cubic gallium phosphide by DFT-PBEsol => E_f -0.38 eV per atom; vs experiment: formation enthalpy = -24.4 kcal/mol (sphalerite, 298 K, dissociation pressure)
ordered In0.5Ga0.5P in Pmc21, No. 26 by PBE+D3 => E_f -0.34 eV per atom
ordered Si0.5Sn0.5 in Pmm2, No. 25 by PET-OMat-S (machine-learned potential) => E_f 0.16 eV per atom
IrCo2 in Immm, No. 71 by DFT-PBEsol (remark: doubtful) => E_f 0.08 eV per atom
LaIrP in I41md, No. 109 by PET-OMAD-S (machine-learned potential) => E_f -1.19 eV per atom
ordered Bi2S1.5Te1.5 in C2/m, No. 12 by DFT (LDA) (remark: doubtful: it includes the strain energy of another functional's geometry) => E_f -0.30 eV per atom
SnCN2H5I3 in Amm2, No. 38 by PET-MAD-S 1.6 (machine-learned potential) => E_f -0.42 eV per atom
InGaMgO4 in R3m, No. 160 by optB86b-vdW (remark: doubtful: it includes the strain energy of another functional's geometry) => E_f -2.20 eV per atom
TiSnSiO6 in P1, No. 1 by DFT-r2SCAN => E_f -2.57 eV per atom
Sn3GeSi8 in Cm by DFT-PBE (remark: doubtful: it includes the strain energy of another functional's geometry) => E_f 0.14 eV per atom
Cs4Ba5Na3 in Amm2, No. 38 by DFT (LDA) => E_f 0.13 eV per atom
ordered CaZr0.5Hf0.5O3 in R3m, No. 160 by DFT-PBE => E_f -3.25 eV per atom
Na2Li4CdCl8 in I4/mmm, No. 139 by PBEsol+D3(BJ) => E_f -1.91 eV per atom
FeNiI4 in P21/m, No. 11 by DFT-r2SCAN (remark: doubtful: it includes the strain energy of another functional's geometry) => E_f -0.46 eV per atom
ordered Ga0.75Al0.25Sb in Cm, No. 8 by MACE-MPA-0 (machine-learned potential) => E_f -0.17 eV per atom
alpha-Si3N4 in P31c by SCAN (remark: doubtful: it includes the strain energy of another functional's geometry) => E_f -1.34 eV per atom; vs experiment: formation enthalpy = -850.9 kJ/mol (α)
Re2WMoO12 in P4mm by DFT-PBE => E_f -1.81 eV per atom
Zr2Ti3MoN6 in Cm, No. 8 by DFT-r2SCAN => E_f -1.64 eV per atom
K2Ag8Te3Se3 in Pmm2 by DFT-r2SCAN (remark: doubtful: it includes the strain energy of another functional's geometry) => E_f -0.36 eV per atom
ScHf3 in P63/mmc, No. 194 by PW91 (remark: doubtful: it includes the strain energy of another functional's geometry) => E_f -0.01 eV per atom
Ta2Nb2CN3 in C2/m, No. 12 by DFT-PBEsol => E_f -1.16 eV per atom
TaWGe2Si2 in C2/m, No. 12 by DFT-PBE => E_f -0.19 eV per atom
Zr2TiSiO8 in I-4m2, No. 119 by MS2 (remark: doubtful: it includes the strain energy of another functional's geometry) => E_f -3.20 eV per atom
beta-tin nitride by DFT-PBE => E_f 0.33 eV per atom
ordered TlGaSe0.5Te1.5 in Pma2, No. 28 by DFT-PBE (remark: doubtful: it includes the strain energy of another functional's geometry) => E_f -0.39 eV per atom
In4ScAlN6 in P3m1, No. 156 by PBE+rVV10L (remark: doubtful: it includes the strain energy of another functional's geometry) => E_f -0.44 eV per atom
HfTi2N3 in P-3m1, No. 164 by MACE-MPA-0 (machine-learned potential) => E_f -1.78 eV per atom
ordered Cd0.75Zn0.25Te in P-43m, No. 215 by DFT-PBE => E_f -0.45 eV per atom
TaV5N6 in P-62m, No. 189 by r2SCAN+rVV10 (remark: doubtful: it includes the strain energy of another functional's geometry) => E_f -1.33 eV per atom
Si3GeCSn in Cm, No. 8 by DFT-r2SCAN => E_f 0.39 eV per atom
VSn2S6 in C2/m, No. 12 by PBE+D3(BJ) => E_f -0.60 eV per atom
ordered Sn0.2Ge0.4Si0.4 in Cm, No. 8 by MACE-MPA-0 (machine-learned potential) => E_f 0.07 eV per atom